We ran DFT (r2SCAN) on Y2ScGe2(100) surface [P4/mbm, No. 127] (thickness t = 3.6 Å) and found that its ⟨dNN⟩ is 2.764 Å, its vertical distance between the film's topmost and bottommost nuclei is 2.383 Å and its shortest nearest-neighbor distance is 2.587 Å.

We ran MACE-MPA-0 (machine-learned potential) on iron replacing ruthenium in TiTa3RuCo7 [R3m, No. 160] (1 out of 4) and found that its ΔE_sub is 0.0 eV.

We ran r²SCAN+D3(BJ)-ATM on a sheet of cadmium(II) iodide [R-3m, No. 166] (thickness of 2 layers) and found that its IP is 6.6 eV.

We ran DFT (PBEsol) on LiCdBO3 [P-6] and found that its calculated largest energy gap near the Fermi level is 2.189 eV and its calculated energy gap between occupied and unoccupied states is 2.189 eV.

We ran HSE12s on a neutral magnesium vacancy defect (site 2 of 2) in Ca2Mg5As3N2 [I4/mmm, No. 139] (simulation box of 24 atoms) and found that its mean density of states in a window of roughly ±0.4 eV centred on EF is 0.574 states/eV per atom.

When the (010) surface of Sc4STe5 [C2/m] (7.8 Å film) is calculated with PET-OMAD-S (machine-learned potential), the surface energy γ is 0.6 J/m².

We ran SevenNet-0 (machine-learned potential) on tellurium(110) surface [Pm-3m, No. 221] (thickness t = 11.1 Å) and found that its surface energy γ is 0.1 J/m².

When neutral antisite aluminum on the scandium sublattice (site 2 of 2) in ScAl2N3 [Cm, No. 8] (36-atom supercell, referenced to the pure elements) is calculated with DFT (r2SCAN), the defect formation energy is 0.1 eV.

When Ag2HgGeS3Se [Cm, No. 8] is calculated with hybrid DFT (HSE06), the calculated lowest direct bandgap is 1.056 eV.

We ran DFT (r2SCAN) on the (110) surface of MgScZrIr [F-43m] (14.1 Å film) (remark: doubtful: the cells may differ in a second way, such as a distortion that only some of them made, so their differences needn't come from the stated change) and found that its vacuum work function is 3.1 eV.

We ran DFT (PBEsol) on the (11-20) surface of MgPb2Sn2S5 [R3m] (8.0 Å film) and found that its IP is 4.6 eV.

When bismuth(III) oxide [Pbcn, No. 60] is calculated with DFT (PBEsol), the ΔEf is -1.2 eV/atom. When Bi2O3 (P21/c) is measured, the formation enthalpy is -573.9 kJ/mol.